Simulation summary

PBEsol gives a neutral Ge vacancy in alpha-quartz GeO2 in P3221 (27-atom cell) a mean outward shift of the defect site's first shell of neighbours of -0.209 Å and a largest shift of a host atom of 0.627 Å. r2SCAN+rVV10 gives a sheet of 3R-MoSSe in R3m (1 layer) (remark: doubtful) an electron affinity of 4.43 eV. r²SCAN gives Li4MnFe3As4O16 in Pm (remark: not the ground state) a largest spin moment on one atom of 4.183 μB and an energy of mixing from LiMnAsO4 and LiFeAsO4 in the Pnma structure of 0.822 meV/atom. PBEsol predicts that a neutral Zn vacancy in ZnV2O6 in C2 (36-atom cell) has a mean outward shift of the defect site's first shell of neighbours of 0.162 Å and a largest shift of a host atom of 0.586 Å. r2SCAN+D3(BJ) predicts that indium at the tin position in half-Heusler ZrPdSn (1 in 8) has a substitution energy of 1.01 eV. PBE gives a (110) thin film of ZnSe (about 10 Å thick, with S for the outermost Se) a calculated band gap of 1.83 eV. PET-OMat-S (machine-learned potential) gives the (10-10) face of trigonal Hf2TiC3 in #164 (11.1 Å film) a surface energy of 3.44 J/m². PBE predicts that monoclinic MgHg2Zn3S6 in #8 has a calculated widest gap near the Fermi level of 1.030 eV and a calculated gap between filled and empty levels of 1.030 eV. PBE gives rhombohedral ZrTiCS in #160 a volume of 14.2 Å³ per atom. WC gives neutral antisite vanadium on the niobium sublattice in trigonal VTaNbC3 in #156 (24-atom cell) a density of states within about 0.4 eV of the Fermi level of 0.427 states/eV per atom. PBEsol predicts that monoclinic In2AlN2As in #8 has a volume of 17.4 Å³ per atom. LDA predicts that neutral antisite selenium on the zirconium sublattice (next to 6 Se) in trigonal Zr3S2Se4 in #164 (36-atom cell, from the pure elements) (remark: doubtful: it includes the strain energy of another functional's geometry) has a formation energy of 4.93 eV.